Calculated properties

clean TiN(100) vs. a-SiO$_{2}$ with 4.1 OH/nm², initial uptake of MoO2Br2 after the inhibitor acetylacetone (enol) (100 Pa; a layer with a one-molecule gap in each cell wherever it stays), partial pressure of the precursor: 10 Pa by transition-state theory on r2SCAN+rVV10 (no better than guessing on published processes) (remark: this method missed its lab check on sticking probabilities; first steps on ideal surfaces, not a film's selectivity; one patch of a glass that a learned potential made; the limits are for a further step that takes 1 s or no time; the slab has a lower form; this approach missed its lab check on selectivity; uptake on TiN(100) is rough) → lower bound on log₁₀(r_TiN(100)/r_SiO$_{2}$) at 250 °C 2.2, lower bound on log₁₀(r_TiN(100)/r_SiO$_{2}$) at 400 °C 2.8, lower bound on log₁₀(r_TiN(100)/r_SiO$_{2}$) at 550 °C 3.2, upper limit of lg(R_TiN(100)/R_SiO$_{2}$) at T = 250 °C 4.6, upper limit of lg(R_TiN(100)/R_SiO$_{2}$) at T = 400 °C 4.7, upper limit of lg(R_TiN(100)/R_SiO$_{2}$) at T = 550 °C 4.7